DFT results

Within SCAN+rVV10, MgPt5Pd2 [C2/m, no. 12] is found to have a near-Fermi-level density of states (DOS, window half-width ≈ 0.4 eV) of 0.861 states/eV per atom.
The neutral Al(As) defect (site 7 of 7) in In3Al5PAs7 [Cm, no. 8] (48-site supercell) was studied in DFT (LDA) (remark: doubtful: the moment doesn't fit the electron count, so bands are partly filled on this k-mesh), where its net magnetic moment of the simulation cell (spin only) equals 1.55 μB and its maximum local spin moment equals 0.509 μB.
Within HISS+SOC, K3BiO4 [P-1, no. 2] is found to have a calculated lowest direct bandgap of 3.651 eV.
Within DFT (PBEsol), AgAu2Ge [Cmcm, no. 63] is found to have a volumetric mass density of 13.92 g/cm³, a mean NN distance of 2.841 Å, an a of 5.788 Å, a unit-cell edge length b of 9.820 Å, a c of 4.822 Å and a mean separation ⟨d⟩ between silver and its 12 closest neighbors of 2.897 Å.
Cd substituting for Ga (site 1 of 2) in BaGa4O7 [Pmn21] (1 in 16) was studied in DFT (PBEsol), where its calculated maximum gap around the Fermi energy equals 2.460 eV and its calculated E_LUMO − E_HOMO equals 0.116 eV.
Within DFT (PBEsol), a (111) slab of Sc6Si2C [Fm-3m, no. 225] (film 15.0 angstroms in thickness) is found to have a WF of 3.70 eV.
A (100) slab of Li5CuO4 [P-1, no. 2] (film 13.2 angstroms in thickness) was studied in HISS, where its VBM depth below vacuum equals 5.99 eV.
A (110) slab of Fr2NiCl6 [Fm-3m, no. 225] (film 7.3 angstroms in thickness) was studied in r²SCAN+rVV10, where its VBM depth below vacuum equals 6.94 eV.
Within vdW-DF-C09, Ta2W3S10 [Cm, no. 8] (remark: doubtful: it includes the strain energy of another functional's geometry) is found to have a formation energy from the elements of -1.15 eV atom⁻¹.
A neutral O interstitial in RbBiF6 [R-3] (24-atom cell, from the pure elements) was studied in DFT (r2SCAN), where its E_f equals 2.35 eV.
A (010) slab of MgBeCd2Te4 [Cm, no. 8] (film 8.8 angstroms in thickness) was studied in DFT (r2SCAN), where its EA equals 3.33 eV.
The neutral V(P) defect (next to 2 Os and 2 P) in α-osmium tetraphosphide (30-atom supercell, P-rich conditions) was studied in SevenNet-0 (machine-learned potential), where its E_f equals 1.45 eV.
Within DFT (r2SCAN), a (0001) film of MnAu3 (about 9 Å thick, with Cu for the outermost Au) (remark: doubtful) is found to have a near-Fermi-level density of states (DOS, window half-width ≈ 0.2 eV) of 0.393 states/eV per atom and a spin polarization near EF of -3.12 %.
The Zr(Ta) defect (site 1 of 2) in TiTa2NbC4 [P4mm, no. 99] (1 of 8 replaced) was studied in DFT (LDA) (remark: doubtful: it includes the strain energy of another functional's geometry), where its substitution energy E_sub equals -0.37 eV.
A (11-20) slab of Sc4PtNi2Au [R-3m, no. 166] (film 4.6 angstroms in thickness) was studied in DFT (r2SCAN), where its mean NN distance equals 2.550 Å, its slab thickness between the outermost nuclei equals 2.438 Å and its smallest interatomic separation equals 2.486 Å.
A (10-11) slab of ilmenite-type zinc metagermanate (film 4.1 angstroms in thickness) was studied in r²SCAN+D3(BJ), where its EA equals 3.87 eV.
Within r²SCAN+D3(BJ), HfVS2Se2 [Cm, no. 8] is found to have a mean spacing of neighbouring layers of 5.991 Å.
Within DFT (r2SCAN), the (100) surface of InAl4PSb4 [I-4] (14.4 Å film) is found to have a VBM depth below vacuum of 5.13 eV.
Within DFT (r2SCAN), Sr4AlGaTe8 [Pm, no. 6] is found to have a formation energy from the elements of -1.27 eV atom⁻¹.
A nanosheet of HfZrS2Te2 was studied in hybrid DFT (HSE06), where its calculated maximum gap around the Fermi energy equals 0.537 eV and its calculated E_LUMO − E_HOMO equals 0.537 eV.
Within DFT (r2SCAN), a neutral Sc vacancy in ScPtAg [P4/nmm] (24-atom cell, from the pure elements) is found to have an E_f of 3.91 eV.
Within DFT (PBEsol), a thin film exposing the (100) face of LaPtAuAl2 (ca. 9 Å thick, in the ordered crystal's own setting, outermost Al sites occupied by Mg) is found to have a WF of 3.66 eV.
A sheet of Bi2Te3 was studied in hybrid DFT (HSE06), where its calculated maximum gap around the Fermi energy equals 1.529 eV and its calculated E_LUMO − E_HOMO equals 1.529 eV.
The (100) surface of Ni6SbTe2 [I4mm] (5.6 Å film) was studied in DFT (PBEsol) (remark: doubtful: the cells may differ in a second way, such as a distortion that only some of them made, so their differences needn't come from the stated change), where its surface energy σ equals 1.25 J/m^2.